Sc₂Ge₂Se₅ in No. 164
functional: r²SCAN+rVV10
bulk modulus: 43 GPa

Yb2OsH6 in Fm-3m
functional: HSE
theoretical lowest direct bandgap: 1.96 eV